crystal & space group & system & method & remark & result \\
\hline
L12 Fe$_3$Ga & Pm-3m & - & WC & - & lowest optical-branch frequency at the BZ center (negative for an imaginary mode) 187.8 cm^-1 \\
Ga$_3$Li & Pm-3m & - & PET-OMAD-S (machine-learned potential) & - & lowest optical-branch frequency at the BZ center (negative for an imaginary mode) 90.74 cm^-1 \\
CoPd & P-6m2 & -1.5% uniaxial strain along [0001] & DFT (PBEsol) & - & lowest optical-branch frequency at the BZ center (negative for an imaginary mode) 148.9 cm^-1 \\
cadmium chromate & I4$_1$/amd & - & RPBE & - & lowest optical-branch frequency at the BZ center (negative for an imaginary mode) 18.79 cm^-1 \\
RuNbO$_4$ & Cmmm & - & PET-OMat-S (machine-learned potential) & - & lowest optical-branch frequency at the BZ center (negative for an imaginary mode) -94.17 cm^-1 \\
NiAl$_7$ & C2/m & - & EAM (force field) & - & lowest optical-branch frequency at the BZ center (negative for an imaginary mode) 78.51 cm^-1 \\
NaLiAl$_2$Se$_4$ & P4/mmm & - & PET-OMAD-S (machine-learned potential) & - & lowest optical-branch frequency at the BZ center (negative for an imaginary mode) -75.37 cm^-1 \\
CdHgTe$_2$ & P-4m2 & under 1 GPa & DFT (PBEsol) & - & lowest optical-branch frequency at the BZ center (negative for an imaginary mode) 22.54 cm^-1 \\
GeSb$_2$Se$_2$Te$_2$ & R-3m & - & SevenNet-l3i5 (machine-learned potential) & - & lowest optical-branch frequency at the BZ center (negative for an imaginary mode) -60.06 cm^-1 \\
Al$_4$Se$_3$S & P3m1 & uniaxially strained by -0.5% along [11-20] & PBE+D3(BJ) & - & lowest optical-branch frequency at the BZ center (negative for an imaginary mode) 21.15 cm^-1; one-third of the trace of the high-frequency dielectric tensor 6.566 \\
Cs$_2$Pb$_2$Br$_3$I$_3$ & Pmmm & - & PET-OMat-S (machine-learned potential) & - & lowest optical-branch frequency at the BZ center (negative for an imaginary mode) -32.82 cm^-1 \\
InSnTe2 & P4/mmm & -0.5% biaxial strain in the (001) plane & DFT-LDA & - & lowest optical-branch frequency at the BZ center (negative for an imaginary mode) 36.07 cm^-1 \\
AgBiNb$_4$O$_{12}$ & P-1 & - & SevenNet-0 (machine-learned potential) & - & lowest optical-branch frequency at the BZ center (negative for an imaginary mode) 49.75 cm^-1 \\
ScTeCl & - & sheet, +2.4% uniaxial strain in its plane, at right angles to a shortest lattice vector & r2SCAN meta-GGA & - & lowest optical-branch frequency at the BZ center (negative for an imaginary mode) 31.41 cm^-1 \\
BaLaAlO$_4$ & I4mm & - & SevenNet-0 (machine-learned potential) & - & lowest optical-branch frequency at the BZ center (negative for an imaginary mode) 86.40 cm^-1 \\
AuAg$_9$InBi & Pm & - & MACE-MPA-0 (machine-learned potential) & - & lowest optical-branch frequency at the BZ center (negative for an imaginary mode) 35.86 cm^-1 \\
NiAgIn$_4$ & I422 & - & SevenNet-0 (machine-learned potential) & - & lowest optical-branch frequency at the BZ center (negative for an imaginary mode) 29.58 cm^-1 \\
anti-CdI2-type silver subfluoride & - & - & PBE+SOC & - & lowest optical-branch frequency at the BZ center (negative for an imaginary mode) 83.67 cm^-1 \\
Na3OCl & Pm-3m & -2% biaxial strain in the (001) plane & r2SCAN meta-GGA & - & lowest optical-branch frequency at the BZ center (negative for an imaginary mode) 82.49 cm^-1; one-third of the trace of the high-frequency dielectric tensor 2.659; direction-averaged n(0) 1.631; optical anisotropy Δn (n$_e$ − n$_o$) 0.006 \\
YScAl2N4 & Pmm2 & - & PET-OMAD-S (machine-learned potential) & - & lowest optical-branch frequency at the BZ center (negative for an imaginary mode) -167.9 cm^-1 \\
InGaP$_2$ & P3m1 & biaxially strained by -1.6% in the (0001) plane & PET-OMat-S (machine-learned potential) & - & lowest optical-branch frequency at the BZ center (negative for an imaginary mode) 59.93 cm^-1 \\
Sn4BNS2 & P-3m1 & - & PET-OMat-S (machine-learned potential) & - & lowest optical-branch frequency at the BZ center (negative for an imaginary mode) -92.82 cm^-1 \\
SiGe & Pmma & +3.6% uniaxial strain along [001], other dimensions held & PET-MAD-S 1.6 (machine-learned potential) & - & lowest optical-branch frequency at the BZ center (negative for an imaginary mode) 117.3 cm^-1 \\
indium(I) bromide & - & freestanding sheet & DFT-LDA & - & lowest optical-branch frequency at the BZ center (negative for an imaginary mode) 30.41 cm^-1 \\
Ga4TeSeS2 & P3m1 & - & SevenNet-0+D3(BJ) (machine-learned potential) & - & lowest optical-branch frequency at the BZ center (negative for an imaginary mode) 17.47 cm^-1 \\
Y$_3$GaAl$_2$N$_6$ & P3m1 & - & PET-OMat-S (machine-learned potential) & - & lowest optical-branch frequency at the BZ center (negative for an imaginary mode) 21.52 cm^-1 \\
AuCuSn$_8$ & C222 & - & PET-OMat-S (machine-learned potential) & - & lowest optical-branch frequency at the BZ center (negative for an imaginary mode) 35.33 cm^-1 \\
strontium hafnate & Pm-3m & in the SrTiO$_3$ lattice & DFT (PBEsol) & doubtful & lowest optical-branch frequency at the BZ center (negative for an imaginary mode) -121.5 cm^-1 \\
CaF2-type nickel disilicide & - & biaxially strained by +1% in the (111) plane & SevenNet-l3i5 (machine-learned potential) & - & lowest optical-branch frequency at the BZ center (negative for an imaginary mode) 255.0 cm^-1 \\
NbMoRu$_2$ & P4/mmm & biaxially strained by -0.75% in the (100) plane & DFT (PBEsol) & - & lowest optical-branch frequency at the BZ center (negative for an imaginary mode) 115.6 cm^-1 \\
ZrTaVSi$_6$ & P2 & - & PET-OMAD-S (machine-learned potential) & - & lowest optical-branch frequency at the BZ center (negative for an imaginary mode) 122.1 cm^-1 \\
Zn$_2$AsI & P3m1 & - & PBE+D3(BJ) & - & lowest optical-branch frequency at the BZ center (negative for an imaginary mode) 32.03 cm^-1 \\